Q: What does MACE-MPA-0 (machine-learned potential) give for trigonal NbTaSrCa2BaO9 in No. 156?
A: The volume is 16.2 A^3/atom.